Calculated properties

## SrAu2Ga2 (P4/nmm), P = 1 GPa
PBEsol results
atomic volume: 20.7 Å³/atom

## ZrCoGe (Pnma), under biaxial strain of -0.5% in the (001) plane
HSE06 results
calculated band gap: 0.00 eV